A neutral vacant oxygen site (Va_O) (site 1 of 2) in Mg5NiO6 (C2/m) (36-atom supercell) was studied in DFT-HSE06, where its theoretical E_gap (HOMO-LUMO) equals 2.110 eV, its total spin moment per cell equals 6 μB and its largest on-site spin moment equals 1.698 μB.

Within DFT-PBEsol, U2Pd2In(100) surface (P4/mbm) (11.2 Å thick film) is found to have an electron work function of 3.36 eV.

Within r²SCAN+SOC, Ir2Al8Ge(010) surface (C2/m) (7.1 Å thick film) is found to have a density of electronic states g(E) within roughly 0.2 eV on either side of the Fermi level of 0.370 states/eV per atom.

Within SG4, Mg3Zn5Se4Te4 (Pm) is found to have a theoretical largest energy gap near the Fermi level of 1.007 eV and a theoretical E_gap (HOMO-LUMO) of 1.007 eV.

The (001) surface of Li2WO4(IV) (12.5 Å thick film) was studied in DFT-PBEsol, where its surface energy per unit area equals 0.49 J m⁻².

BaFeS2O8 (P-3) was studied in HISS, where its theoretical E_gap (HOMO-LUMO) equals 5.584 eV and its largest on-site spin moment equals 3.649 μB.

NiCuZnAl(110) surface (P4mm) (4.1 Å thick film) was studied in DFT-r2SCAN, where its surface energy per unit area equals 1.54 J m⁻².

La substituting for Y in Y3Ni2AuIn3 (P31m) (1 in 9) was studied in DFT-r2SCAN, where its lattice constant a equals 7.530 angstrom, its c-axis lattice parameter equals 3.907 angstrom, its average of the 11 shortest interatomic distances from the doping site equals 3.201 angstrom and its per-atom volume change ΔV/V0 equals 1.201 %.

Within DFT-r2SCAN, a neutral platinum antisite on the iron site (Pt_Fe) (next to 4 Fe and 8 Pd) in Fe3PtPd2 (Pmmm) (36-atom supercell) is found to have a mean outward displacement of first-shell atoms from the defect site of 0.017 angstrom and a maximum change in position of a host atom of 0.073 angstrom.

Within HSE12, the (110) surface of CoPt2Ge4 (C2/m) (9.5 Å film) (remark: doubtful: it includes the strain energy of another functional's geometry) is found to have a surface energy per unit area of 1.23 J m⁻².

Within DFT-r2SCAN, magnesium replacing calcium (Mg_Ca) in Ca3YAu4 (Im-3m) (1 in every 12 substituted) is found to have a lattice constant a of 7.148 angstrom, an average of the 8 shortest interatomic distances from the doping site of 3.010 angstrom and a per-atom volume change ΔV/V0 of -1.358 %.

Within r²SCAN+SOC, NbWIr2 (Pmmm) is found to have a density of electronic states g(E) within roughly 0.4 eV on either side of the Fermi level of 0.682 states/eV per atom.

Within DFT-PBEsol, a neutral vacant oxygen site (Va_O) (site 1 of 2) in SrCo4O8 (R-3m) (supercell size: 26 atoms, reference: pure elements) is found to have an E_form of 2.64 eV.

Ca2Pt2SiGe (P21) was studied in DFT-HSE06, where its average volume per atom equals 22.0 Å3/atom.

Within r²SCAN+rVV10, tin replacing scandium (Sn_Sc) (site 2 of 3) in Sc3InN4 (Pmmn) (1 in every 12 substituted) is found to have a substitutional energy of 5.25 eV.

Within SevenNet-0 (machine-learned potential), Sc6Al2O (Fm-3m) is found to have a GH of 36.76 GPa, a Young's modulus (Voigt–Reuss–Hill average) of 98.27 GPa, a C11 of 128.2 GPa, a C12 of 86.32 GPa, a C44 of 53.55 GPa and a Poisson's ratio (Hill) of 0.337.

Within vdW-DF, TiNb2C(10-10) surface (P6_3/mmc) (13.3 Å thick film) (remark: doubtful: it includes the strain energy of another functional's geometry) is found to have a surface energy per unit area of 2.45 J m⁻².

PuPd2 (Fd-3m) was studied in SevenNet-0 (machine-learned potential), where its GH equals 10.69 GPa, its Young's modulus (Voigt–Reuss–Hill average) equals 30.79 GPa, its C11 equals 89.42 GPa, its C12 equals 83.62 GPa, its C44 equals 23.50 GPa and its maximum zone-centre vibrational frequency of the computational cell equals 198.2 1/cm.

Within TASK, silicon replacing copper (Si_Cu) in stannite-type Cu2HgGeS4 (25% Si-doped) is found to have a theoretical largest energy gap near the Fermi level of 1.096 eV and a theoretical E_gap (HOMO-LUMO) of 0.000 eV. As measured, undoped Cu2HgGeS4 (high-temperature orthorhombic, Pmn21) has a band gap of 1.6 eV.

Within DFT-r2SCAN, Cd2Pb3Sn3S8 (Pmm2) is found to have an average volume per atom of 24.4 Å3/atom.

Ba substituting for La (12-fold site) in La4O (R-3m) (1 in 28) was studied in DFT-PBEsol, where its density of electronic states g(E) within roughly 0.4 eV on either side of the Fermi level equals 1.073 states/eV per atom.

Within DFT (LDA), BaSr2AlO (P4/mmm) is found to have a density of electronic states g(E) within roughly 0.4 eV on either side of the Fermi level of 0.656 states/eV per atom.

Within HSEsol, BaIr (R-3m) is found to have a net magnetization of 0.40 μB/atom.

Within DFT-HSE06, a neutral Ta-on-Na antisite in NaBi2TaO6 (R3) (40-atom cell) is found to have a theoretical largest energy gap near the Fermi level of 1.591 eV, a theoretical E_gap (HOMO-LUMO) of 1.151 eV, a total spin moment per cell of 2 μB and a largest on-site spin moment of 0.826 μB.